Relaxed structures from a DFT study of W on C's site at the 90° Shockley partial in C (Fd-3m)

They can include metastable forms and reference structures, such as a clean host or a free molecule. Learned potentials proposed many of the starting structures, and made any amorphous part.

The defect in the dipole's cell (C575W, charge -3, net moment 1 μB), relaxed in r2SCAN:
576
Lattice="12.3639 -12.4029 0.0097 13.8274 12.4029 -0.0127 0 0 10.0687" pbc="T T T"
C 12.945 -10.565 0.023
C 14.35 -10.036 0.022
C 9.945 -8.507 0.011
C 14.287 -8.492 0.015
C 11.382 -7.978 0.013
C 15.705 -7.961 0.009
C 6.924 -6.482 0.014
C 11.35 -6.432 0.01
C 15.686 -6.438 0.005
C 8.398 -5.933 0.005
C 12.802 -5.92 0.008
C 12.815 -4.378 0.005
C 5.401 -3.856 0.005
C 18.565 -3.943 0.005
C 9.893 -3.843 0.005
C 22.78 -2.355 0.044
C 9.953 -2.289 0.006
C 19.992 -1.949 0.029
C 2.361 -1.815 0.024
C 11.467 -1.789 0.003
C 24.05 -0.259 0.008
C 2.203 -0.246 0.043
C 11.618 -0.242 0.012
C 0.718 0.267 0.03
C 13.24 1.809 -0.001
C 4.841 1.893 0.009
C 8.996 1.934 0.017
C 10.426 2.383 0.004
C 19.259 3.793 -0.004
C 10.482 3.91 0.004
C 14.807 3.859 -0.004
C 20.767 4.321 0.01
C 11.927 4.404 0.002
C 16.294 4.36 -0.005
C 11.948 5.938 0.006
C 16.314 5.918 -0.001
C 7.635 5.956 -0.004
C 13.395 6.449 0.004
C 17.788 6.434 0.001
C 9.073 6.455 0.011
C 9.061 7.972 0.025
C 13.375 7.993 0.008
C 17.767 8.003 0
C 10.482 8.502 0.013
C 14.817 8.509 0.005
C 14.754 10.056 0.009
C 11.826 10.576 0.015
C 4.986 0.316 0.05
C 8.772 0.45 0.173
C 7.274 0.459 0.842
C 19.278 0.13 1.012
C 6.948 1.947 1.139
C 7.659 -3.821 1.234
C 7.671 -2.238 1.204
C 17.903 -1.92 1.249
C 9.257 -1.741 1.248
C 17.97 -0.405 1.197
C 15.264 0.235 1.232
C 19.573 1.526 1.22
C 15.426 1.78 1.245
C 16.948 2.264 1.238
C 8.327 2.48 1.247
C 17.021 3.822 1.249
C 5.484 4.462 1.231
C 10.792 -10.574 1.284
C 12.204 -10.047 1.282
C 12.126 -8.497 1.276
C 16.43 -8.468 1.263
C 9.178 -8.012 1.275
C 13.554 -7.978 1.273
C 9.146 -6.445 1.267
C 13.529 -6.438 1.268
C 17.839 -6.437 1.252
C 6.181 -5.957 1.268
C 10.611 -5.917 1.269
C 14.968 -5.927 1.264
C 19.279 -5.948 1.263
C 6.169 -4.359 1.26
C 10.619 -4.362 1.266
C 14.981 -4.397 1.261
C 19.277 -4.448 1.271
C 12.098 -3.857 1.265
C 16.423 -3.906 1.257
C 20.694 -3.931 1.304
C 16.471 -2.382 1.251
C 20.679 -2.402 1.326
C 3.131 -2.324 1.28
C 12.162 -2.312 1.264
C 22.057 -1.876 1.308
C 4.591 -1.765 1.286
C 13.647 -1.808 1.257
C 13.778 -0.262 1.251
C 4.442 -0.2 1.347
C 9.511 -0.189 1.309
C 2.901 0.292 1.312
C 10.965 0.285 1.28
C 24.743 0.261 1.276
C 11.095 1.836 1.266
C 2.725 1.856 1.275
C 12.556 2.334 1.261
C 21.86 2.268 1.275
C 4.109 2.404 1.262
C 21.546 3.781 1.27
C 12.63 3.878 1.26
C 8.346 3.967 1.256
C 18.528 4.314 1.258
C 9.782 4.437 1.261
C 14.096 4.383 1.257
C 14.12 5.929 1.26
C 18.533 5.906 1.259
C 9.794 5.952 1.266
C 15.583 6.44 1.258
C 11.229 6.458 1.264
C 11.211 7.991 1.269
C 15.563 7.995 1.261
C 12.638 8.51 1.266
C 17.02 8.523 1.26
C 12.576 10.055 1.269
C 13.997 10.575 1.266
C 13.857 12.145 1.268
W 21.208 0.262 1.426
C 7.37 -0.159 2.316
C 6.21 2.473 2.436
C 12.951 -10.564 2.545
C 14.354 -10.033 2.542
C 9.948 -8.508 2.541
C 14.288 -8.491 2.533
C 11.385 -7.978 2.536
C 15.707 -7.966 2.526
C 6.921 -6.489 2.523
C 11.351 -6.433 2.529
C 15.688 -6.44 2.523
C 8.396 -5.932 2.52
C 12.803 -5.92 2.527
C 17.122 -5.936 2.516
C 12.816 -4.378 2.523
C 17.13 -4.426 2.519
C 8.393 -4.347 2.511
C 18.568 -3.953 2.525
C 14.276 -3.874 2.52
C 5.432 -3.828 2.523
C 9.887 -3.837 2.525
C 18.577 -2.468 2.536
C 22.8 -2.372 2.535
C 9.937 -2.279 2.529
C 14.339 -2.333 2.516
C 5.391 -2.226 2.517
C 2.354 -1.817 2.535
C 11.46 -1.785 2.528
C 15.797 -1.843 2.509
C 7.018 -1.702 2.451
C 15.923 -0.296 2.497
C 2.199 -0.245 2.546
C 11.611 -0.241 2.542
C 17.383 0.158 2.469
C 0.726 0.267 2.538
C 13.102 0.262 2.525
C 17.619 1.711 2.534
C 13.244 1.809 2.518
C 4.816 1.943 2.528
C 8.965 1.883 2.515
C 19.179 2.129 2.535
C 14.731 2.311 2.51
C 10.411 2.36 2.521
C 19.263 3.757 2.517
C 10.474 3.9 2.519
C 14.81 3.859 2.512
C 6.205 3.97 2.472
C 20.768 4.306 2.515
C 11.924 4.398 2.518
C 16.299 4.358 2.51
C 7.633 4.462 2.507
C 11.947 5.934 2.52
C 16.319 5.92 2.513
C 7.637 5.963 2.517
C 13.394 6.446 2.519
C 17.796 6.437 2.514
C 9.076 6.456 2.526
C 9.068 7.969 2.539
C 13.375 7.99 2.521
C 17.778 8.018 2.514
C 10.492 8.493 2.535
C 14.816 8.507 2.52
C 14.752 10.054 2.522
C 11.846 10.566 2.532
C 10.077 -10.047 2.577
C 24.103 -0.267 2.562
C 8.819 0.319 2.551
C 22.512 1.811 2.595
C 19.953 -1.915 2.676
C 22.725 0.279 2.723
C 5.036 0.445 2.701
C 19.656 -0.491 3.135
C 6.524 0.454 3.377
C 18.152 -0.447 3.619
C 6.853 1.935 3.671
C 10.814 -10.579 3.82
C 12.216 -10.046 3.815
C 12.129 -8.498 3.798
C 16.431 -8.462 3.79
C 9.174 -8.005 3.793
C 13.557 -7.977 3.793
C 9.142 -6.445 3.784
C 13.53 -6.437 3.787
C 17.845 -6.434 3.772
C 6.18 -5.956 3.78
C 10.609 -5.919 3.785
C 14.97 -5.925 3.782
C 19.285 -5.941 3.785
C 6.168 -4.361 3.777
C 10.618 -4.365 3.782
C 14.984 -4.396 3.78
C 19.29 -4.438 3.793
C 12.099 -3.859 3.781
C 16.428 -3.903 3.777
C 20.727 -3.947 3.821
C 7.655 -3.821 3.769
C 16.476 -2.38 3.774
C 3.122 -2.333 3.786
C 12.165 -2.314 3.781
C 7.663 -2.234 3.751
C 17.908 -1.929 3.767
C 22.105 -1.88 3.81
C 4.56 -1.766 3.782
C 13.649 -1.808 3.775
C 9.217 -1.741 3.807
C 13.784 -0.262 3.775
C 4.294 -0.193 3.845
C 15.264 0.237 3.758
C 24.808 0.249 3.806
C 2.853 0.286 3.815
C 10.914 0.292 3.814
C 11.086 1.837 3.784
C 15.419 1.785 3.773
C 2.723 1.86 3.794
C 12.554 2.332 3.776
C 16.929 2.271 3.768
C 21.625 2.305 3.806
C 4.111 2.42 3.79
C 8.292 2.399 3.757
C 17.017 3.828 3.768
C 21.536 3.844 3.789
C 8.329 3.93 3.765
C 12.629 3.877 3.776
C 18.526 4.318 3.77
C 9.773 4.417 3.775
C 14.097 4.382 3.773
C 5.489 4.459 3.752
C 9.79 5.939 3.781
C 14.12 5.928 3.775
C 18.532 5.907 3.77
C 11.232 6.444 3.78
C 15.583 6.438 3.774
C 11.218 7.97 3.783
C 15.562 7.991 3.776
C 12.646 8.499 3.783
C 17.016 8.518 3.774
C 12.591 10.041 3.784
C 14.012 10.569 3.787
C 13.897 12.141 3.798
C 20.72 -2.444 3.857
C 22.018 -0.306 3.857
C 9.364 -0.193 3.855
C 20.147 1.701 3.851
C 20.533 0.164 4.071
C 6.431 -0.178 4.831
C 17.515 0.186 4.943
C 15.71 -7.957 5.045
C 6.919 -6.47 5.044
C 11.344 -6.438 5.047
C 15.692 -6.432 5.041
C 8.394 -5.93 5.038
C 12.8 -5.922 5.044
C 17.13 -5.925 5.033
C 8.398 -4.353 5.027
C 12.815 -4.378 5.041
C 17.144 -4.407 5.036
C 5.401 -3.855 5.037
C 14.278 -3.872 5.037
C 18.591 -3.921 5.048
C 9.892 -3.843 5.039
C 5.343 -2.297 5.029
C 9.952 -2.288 5.04
C 14.341 -2.329 5.032
C 11.466 -1.789 5.037
C 15.808 -1.835 5.022
C 6.796 -1.727 4.963
C 15.971 -0.29 4.989
C 11.617 -0.242 5.046
C 13.098 0.261 5.03
C 17.676 1.733 4.995
C 13.24 1.809 5.034
C 4.843 1.893 5.044
C 8.995 1.933 5.05
C 19.26 2.232 5.049
C 14.726 2.313 5.028
C 10.425 2.383 5.037
C 6.213 2.453 4.968
C 19.264 3.805 5.035
C 10.482 3.909 5.036
C 14.808 3.86 5.03
C 6.202 3.959 5
C 20.761 4.348 5.037
C 7.633 4.449 5.021
C 11.928 4.402 5.035
C 16.297 4.36 5.028
C 11.951 5.934 5.038
C 16.315 5.918 5.031
C 7.638 5.952 5.03
C 9.08 6.443 5.044
C 13.397 6.446 5.036
C 17.789 6.433 5.031
C 13.38 7.986 5.04
C 17.768 8.002 5.031
C 10.502 8.469 5.044
C 14.821 8.506 5.039
C 14.761 10.052 5.044
C 11.863 10.546 5.048
C 12.957 -10.564 5.069
C 14.359 -10.034 5.063
C 9.925 -8.521 5.055
C 14.291 -8.489 5.052
C 11.375 -7.988 5.053
C 18.628 -2.393 5.054
C 22.828 -2.416 5.057
C 2.366 -1.816 5.059
C 24.116 -0.284 5.059
C 2.215 -0.247 5.083
C 22.662 0.185 5.081
C 0.741 0.265 5.074
C 4.987 0.316 5.084
C 22.391 1.764 5.072
C 23.838 2.33 5.058
C 9.075 7.949 5.059
C 20.082 -1.93 5.156
C 8.771 0.45 5.206
C 20.432 -0.446 5.49
C 7.274 0.459 5.876
C 7.671 -2.236 6.238
C 21.918 -0.441 6.198
C 18.066 -0.322 6.231
C 6.949 1.946 6.173
C 10.774 -10.583 6.321
C 12.198 -10.049 6.319
C 12.121 -8.501 6.311
C 16.434 -8.467 6.297
C 9.156 -8.026 6.308
C 13.554 -7.978 6.308
C 9.131 -6.451 6.301
C 13.529 -6.437 6.302
C 17.843 -6.437 6.286
C 19.284 -5.953 6.296
C 6.178 -5.943 6.301
C 10.604 -5.925 6.303
C 14.971 -5.923 6.298
C 19.288 -4.455 6.305
C 6.168 -4.353 6.293
C 10.614 -4.365 6.3
C 14.986 -4.39 6.294
C 20.72 -3.969 6.344
C 12.096 -3.859 6.299
C 16.436 -3.893 6.29
C 7.659 -3.817 6.268
C 16.489 -2.357 6.282
C 3.133 -2.325 6.315
C 12.159 -2.313 6.297
C 17.937 -1.882 6.285
C 22.12 -1.944 6.323
C 4.593 -1.765 6.322
C 13.645 -1.808 6.289
C 9.256 -1.74 6.282
C 13.778 -0.262 6.28
C 9.51 -0.188 6.343
C 15.27 0.24 6.259
C 24.768 0.246 6.314
C 2.909 0.291 6.35
C 10.962 0.285 6.312
C 19.886 1.7 6.348
C 11.093 1.837 6.299
C 15.429 1.784 6.276
C 2.733 1.857 6.311
C 21.554 2.224 6.312
C 12.553 2.334 6.293
C 16.964 2.273 6.274
C 4.114 2.405 6.298
C 8.327 2.479 6.281
C 17.024 3.833 6.283
C 21.498 3.818 6.298
C 12.629 3.878 6.294
C 8.347 3.964 6.291
C 18.525 4.337 6.295
C 9.783 4.432 6.296
C 14.095 4.384 6.291
C 5.486 4.462 6.265
C 9.798 5.941 6.302
C 14.12 5.929 6.294
C 18.53 5.919 6.292
C 11.234 6.448 6.301
C 15.583 6.441 6.292
C 11.222 7.973 6.306
C 15.564 7.994 6.296
C 12.648 8.498 6.303
C 17.021 8.523 6.295
C 12.592 10.037 6.305
C 14.008 10.568 6.305
C 13.875 12.14 6.31
C 20.716 -2.478 6.382
C 4.446 -0.201 6.384
C 19.517 0.156 6.453
C 7.37 -0.159 7.351
C 17.122 -5.938 7.548
C 17.129 -4.428 7.549
C 8.393 -4.342 7.545
C 18.577 -2.478 7.55
C 14.337 -2.332 7.544
C 15.796 -1.836 7.536
C 7.018 -1.701 7.486
C 15.916 -0.286 7.517
C 24.054 -0.284 7.544
C 17.374 0.181 7.482
C 22.519 0.2 7.492
C 13.239 1.81 7.547
C 22.357 1.767 7.545
C 8.964 1.882 7.55
C 14.724 2.314 7.538
C 6.211 2.472 7.471
C 14.807 3.862 7.545
C 6.206 3.968 7.506
C 16.296 4.365 7.544
C 7.633 4.458 7.542
C 16.316 5.924 7.548
C 17.777 8.021 7.55
C 12.953 -10.565 7.573
C 14.356 -10.034 7.572
C 9.919 -8.525 7.566
C 14.289 -8.492 7.565
C 11.371 -7.991 7.565
C 15.708 -7.966 7.559
C 6.918 -6.468 7.56
C 11.342 -6.44 7.561
C 15.688 -6.441 7.555
C 8.392 -5.925 7.555
C 12.799 -5.924 7.559
C 12.814 -4.38 7.555
C 18.566 -3.963 7.551
C 14.275 -3.873 7.551
C 5.432 -3.825 7.559
C 9.886 -3.836 7.559
C 22.819 -2.396 7.587
C 9.936 -2.278 7.562
C 5.391 -2.225 7.552
C 19.962 -1.949 7.639
C 2.355 -1.818 7.572
C 11.458 -1.785 7.561
C 2.201 -0.247 7.584
C 11.609 -0.24 7.574
C 0.728 0.265 7.574
C 8.819 0.319 7.586
C 13.096 0.263 7.554
C 17.632 1.734 7.551
C 4.818 1.943 7.563
C 19.248 2.243 7.592
C 23.822 2.325 7.554
C 10.411 2.359 7.556
C 19.257 3.814 7.569
C 10.474 3.898 7.555
C 20.758 4.349 7.557
C 11.924 4.397 7.555
C 11.947 5.932 7.558
C 7.638 5.957 7.552
C 9.08 6.442 7.564
C 13.395 6.445 7.556
C 17.794 6.446 7.55
C 9.074 7.945 7.579
C 13.377 7.987 7.56
C 10.496 8.478 7.572
C 14.817 8.506 7.557
C 14.753 10.052 7.56
C 11.849 10.554 7.563
C 5.037 0.445 7.737
C 19.639 -0.453 7.83
C 6.524 0.454 8.413
C 18.089 -0.455 8.623
C 6.854 1.935 8.706
C 10.793 -10.578 8.817
C 12.205 -10.05 8.82
C 12.124 -8.5 8.823
C 16.429 -8.464 8.823
C 9.171 -8.004 8.822
C 13.554 -7.979 8.822
C 9.14 -6.444 8.816
C 13.527 -6.439 8.818
C 17.842 -6.438 8.805
C 6.179 -5.951 8.821
C 10.608 -5.919 8.818
C 14.967 -5.928 8.814
C 19.282 -5.947 8.816
C 6.168 -4.36 8.815
C 10.618 -4.365 8.815
C 14.98 -4.398 8.81
C 19.281 -4.447 8.821
C 20.716 -3.95 8.84
C 12.098 -3.859 8.814
C 16.421 -3.908 8.805
C 7.655 -3.82 8.804
C 16.465 -2.383 8.795
C 3.121 -2.333 8.822
C 12.163 -2.314 8.813
C 7.664 -2.233 8.786
C 17.895 -1.94 8.777
C 22.071 -1.86 8.832
C 4.56 -1.766 8.818
C 13.646 -1.809 8.805
C 9.218 -1.741 8.842
C 13.775 -0.261 8.802
C 21.936 -0.282 8.758
C 15.244 0.239 8.78
C 20.463 0.18 8.826
C 2.851 0.285 8.85
C 10.914 0.292 8.848
C 24.747 0.253 8.817
C 20.117 1.725 8.844
C 11.085 1.837 8.819
C 15.407 1.788 8.791
C 2.722 1.859 8.826
C 12.554 2.332 8.81
C 16.913 2.281 8.784
C 21.607 2.312 8.826
C 4.11 2.419 8.823
C 8.292 2.399 8.793
C 17.011 3.838 8.8
C 21.53 3.849 8.812
C 8.329 3.929 8.801
C 12.629 3.877 8.811
C 18.519 4.343 8.814
C 9.773 4.417 8.813
C 14.095 4.382 8.808
C 5.487 4.457 8.785
C 9.789 5.938 8.821
C 14.119 5.928 8.812
C 18.527 5.919 8.81
C 11.229 6.448 8.819
C 15.581 6.44 8.81
C 11.212 7.978 8.827
C 15.561 7.992 8.813
C 12.64 8.505 8.821
C 17.015 8.519 8.811
C 12.579 10.05 8.827
C 14.001 10.573 8.821
C 13.868 12.141 8.814
C 20.692 -2.448 8.858
C 4.293 -0.193 8.88
C 9.364 -0.193 8.89
C 6.431 -0.178 9.867
C 6.796 -1.728 9.998
C 15.93 -0.296 10.011
C 17.426 0.165 9.963
C 22.621 0.298 9.958
C 17.623 1.734 9.997
C 22.496 1.821 10.036
C 19.191 2.217 10.041
C 6.212 2.453 10.003
C 6.2 3.959 10.035
C 10.065 -10.043 10.056
C 17.121 -5.934 10.066
C 8.398 -4.355 10.062
C 17.128 -4.423 10.067
C 14.274 -3.874 10.069
C 18.581 -2.44 10.063
C 5.343 -2.297 10.065
C 14.336 -2.333 10.064
C 15.796 -1.843 10.051
C 20.047 -0.472 10.056
C 13.098 0.261 10.065
C 14.725 2.312 10.06
C 7.631 4.452 10.057
